Simulation summary

Within MACE-MPA-0 (machine-learned potential), substitutional Ga on the B site (Ga_{B}) in BGe3V5 [P6_3/mcm, no. 193] (1 in every 4 substituted) is found to have a substitution energy of 1.90 eV.
Within vdW-DF, substitutional Cu on the In site (Cu_{In}) (11-fold site) in In3Pd2 [P-3m1, no. 164] (1 in every 18 substituted) (remark: doubtful: it includes the strain energy of another functional's geometry) is found to have a substitution energy of 0.41 eV.
Y substituting for Ag in chalcopyrite AgInS2 [I-42d] (1 in 8) was studied in r2SCAN+D3(BJ), where its substitution energy equals -1.54 eV.
Within GAM, substitutional Ge on the Si site (Ge_{Si}) (next to 8 Mn and 6 Si) in Mn3Si4 [I4/mmm, no. 139] (1 in every 20 substituted) (remark: doubtful: it includes the strain energy of another functional's geometry) is found to have a substitution energy of 1.68 eV.
Au substituting for Pd in PdCuAl2 [Fm-3m] (1 in 8) was studied in WC (remark: doubtful: it includes the strain energy of another functional's geometry), where its substitution energy equals 1.24 eV.
Within SOGGA, substitutional In on the Sn site (In_{Sn}) (site 5 of 5) in ordered Sn0.3125Ge0.6875 [Pm, no. 6] (1 in every 10 substituted) (remark: doubtful: it includes the strain energy of another functional's geometry) is found to have a substitution energy of 0.21 eV.
Within r2SCAN meta-GGA, Cd substituting for Hg (site 1 of 2) in BeHg6Te7 [R3] (1 in 12) is found to have a substitution energy of -0.73 eV.
Within TM, Si substituting for Ge (site 1 of 2) in CuGe2As3 [Cc] (1 in 12) (remark: doubtful: it includes the strain energy of another functional's geometry) is found to have a substitution energy of -0.07 eV.
Within PET-OMat-S (machine-learned potential), substitutional Sn on the C site (Sn_{C}) in CGe3Si4 [P3m1, no. 156] (1 in every 4 substituted) is found to have a substitution energy of -2.70 eV.
Substitutional Ni on the Co site (Ni_{Co}) in Al4Co2CuRu [C2/m, no. 12] (1 in every 8 substituted) was studied in r2SCAN meta-GGA, where its substitution energy equals -0.19 eV.
Substitutional Ba on the Mg site (Ba_{Mg}) (12-fold site) in magnesium heptaboride [Imma, no. 74] (1 in every 4 substituted) was studied in DFT-LDA (remark: doubtful: it includes the strain energy of another functional's geometry), where its substitution energy equals 7.26 eV.
Within DFT-LDA, Mo substituting for Si in diamond cubic Si [Fd-3m] (1 in 54) (remark: doubtful) is found to have a substitution energy of 3.37 eV.
Substitutional Pd on the Ag site (Pd_{Ag}) (next to 5 Ag and 7 Al) in Ag4Al5 [C2/m, no. 12] (1 in every 12 substituted) was studied in DFT-LDA (remark: doubtful: it includes the strain energy of another functional's geometry), where its substitution energy equals -1.56 eV.
Within HSE06 hybrid DFT, substitutional P on the Te site (P_{Te}) in Hf3Te [P1, no. 1] (1 in every 8 substituted) is found to have a substitution energy of -1.52 eV.
Substitutional Sb on the Si site (Sb_{Si}) in GeHfN4Si [I2_12_12_1, no. 24] (1 in every 4 substituted) was studied in HSE06 hybrid DFT (remark: doubtful: it includes the strain energy of another functional's geometry), where its substitution energy equals 6.43 eV.
Within r2SCAN+SOC, substitutional P on the N site (P_{N}) in Hf6NO [P-31c, no. 163] (1 in every 4 substituted) (remark: doubtful: it includes the strain energy of another functional's geometry) is found to have a substitution energy of 2.51 eV.
Bi substituting for Sn in ZrSnS2Se2 [P-1] (1 in 4) was studied in MACE-MPA-0+D3(BJ) (machine-learned potential), where its substitution energy equals 0.55 eV.
Within r2SCAN meta-GGA, substitutional Cd on the Au site (Cd_{Au}) in AgAuZr2 [I4/mmm, no. 139] (1 in every 8 substituted) is found to have a substitution energy of 0.86 eV.
Within N12, substitutional As on the Co site (As_{Co}) in L10 CoPt [P4/mmm, no. 123] (1 in every 16 substituted) (remark: doubtful: it includes the strain energy of another functional's geometry) is found to have a substitution energy of -0.13 eV.
Substitutional Pb on the Ge site (Pb_{Ge}) in Al3Ge2Mg3Pt [P-62m, no. 189] (1 in every 6 substituted) was studied in r2SCAN meta-GGA, where its substitution energy equals 1.05 eV.
Ta substituting for Ge in rutile GeO2 [P42/mnm] (1 in 8) was studied in HSE06 hybrid DFT (remark: doubtful: it includes the strain energy of another functional's geometry), where its substitution energy equals -2.09 eV.
Substitutional Ge on the Al site (Ge_{Al}) in AlGaInSb3 [Amm2, no. 38] (1 in every 4 substituted) was studied in AM05 (remark: doubtful: it includes the strain energy of another functional's geometry), where its substitution energy equals 0.20 eV.
Al substituting for Si (site 1 of 2) in SnSiGe2 [P-4m2] (1 in 8) was studied in DFT (PBEsol), where its substitution energy equals 0.19 eV.
Substitutional Pb on the Al site (Pb_{Al}) in AlCl6Cs2Li [Fm-3m, no. 225] (1 in every 4 substituted) was studied in PET-OMat-S (machine-learned potential), where its substitution energy equals 1.80 eV.